Calculated properties

wurtzite ZnO (P63mc, #186), point defect Pb_Zn, charge +1, spin 1/2, about C3v symmetry, nucleus: Zn with 4 O at 1.96 to 2.02 Å, 5.19 Å from the atom with the most spin | DD-PBE0 on HSE06 geometries (remark: the isotropic part lacks core polarization) | isotropic ⁶⁷Zn hyperfine coupling a: 1.01 MHz | axial ⁶⁷Zn hyperfine coupling b (A∥ = a + 2b): 0.17 MHz
ZnGaInO4 (P2/m, #10), V_O-Zn_Ga pair, Ga and Zn ordered in rows, charge 0, spin 1/2, on the O site with 2 Ga and 2 Zn at a mean 1.99 Å, about Cs symmetry, nucleus: Zn with 4 O at 1.97 to 2.21 Å, with the most spin, mean of 2 alike | r2SCAN on HSE06 geometries (remark: this charge is never the stable one; the isotropic part lacks core polarization) | isotropic ⁶⁷Zn hyperfine coupling a: 178 MHz | axial ⁶⁷Zn hyperfine coupling b (A∥ = a + 2b): 6.44 MHz